| crystal | symmetry | method | calculated band gap [eV] |
|---|---|---|---|
| orthorhombic Cl1 Li1 O4 | Cmcm, #63 | HSE06 | 7.87 |
| monoclinic Au1 I4 K1 | P2₁/c, #14 | HSE06 | 1.53 |